Calculated properties

We ran r2SCAN with half a core hole on an O atom (neighbours Ga at 1.83 Å (which has 4 O), Ga at 1.90 Å (5 O), Zn at 2.20 Å (5 O)) in amorphous In-Ga-Zn-O (In:Ga:Zn = 1:4:1) (defect-free, quenched sample 4, rearranged to a lower form, 1 eV broadening, energy scale calibrated to ZnO's measured peak) (remark: not checked against measurements; a learned potential made the glass) and found that its σ_peak (O K-edge absorption, 1st of 2 peaks) is 1.44 Mb and its maximum cross-section σ_max of O K-edge absorption peak 2 of 2 is 0.79 Mb.

When an O atom (neighbours Ga at 1.81 Å (which has 4 O), Ga at 1.85 Å (4 O), In at 2.08 Å (5 O)) in low-density a-InGaZnO4 model with ρ = 5.24 g·cm⁻³ (defect-free, quenched sample 5, 1 eV broadening, energy scale calibrated to ZnO's measured peak) is calculated with r2SCAN with half a core hole (remark: not checked against measurements; a learned potential made the glass), the σ_peak (O K-edge absorption, 1st of 3 peaks) is 1.19 Mb, the maximum cross-section σ_max of O K-edge absorption peak 2 of 3 is 1.34 Mb and the σ_abs at the 3rd of 3 O K-edge peaks is 0.52 Mb.

When an O atom (neighbours In at 2.10 Å (which has 5 O), In at 2.12 Å (5 O), In at 2.16 Å (6 O)) in amorphous In-Ga-Zn-O (In:Ga:Zn = 3:1:1) (defect-free, quenched sample 8, 1 eV broadening, energy scale calibrated to ZnO's measured peak) is calculated with LAK with a full core hole on r2SCAN geometries (remark: not checked against measurements; a learned potential made the glass), the σ_peak (O K-edge absorption, 1st of 5 peaks) is 0.85 Mb, the maximum cross-section σ_max of O K-edge absorption peak 2 of 5 is 0.79 Mb, the σ_abs at the 3rd of 5 O K-edge peaks is 0.63 Mb, the O K-edge absorption cross section at the 4th of 5 peaks is 0.66 Mb and the O K-edge absorption cross section at the 5th of 5 peaks is 0.47 Mb.

When an O atom (neighbours Ga at 1.88 Å (which has 4 O), In at 2.08 Å (4 O), In at 2.13 Å (4 O); 2.35 Å from the defect) at an O vacancy (charge 0; the missing O was bonded to 3 In and 1 Ga; nearest metals In at 1.6 Å, In at 2.0 Å, Ga at 2.4 Å, In at 2.4 Å and In at 3.7 Å) in a-In-Ga-O (cation ratio In:Ga = 1:1) (1 eV broadening, energy scale calibrated to ZnO's measured peak) is calculated with r2SCAN with half a core hole (remark: not checked against measurements; a learned potential made the glass), the σ_peak (O K-edge absorption, 1st of 2 peaks) is 1.08 Mb and the maximum cross-section σ_max of O K-edge absorption peak 2 of 2 is 0.89 Mb.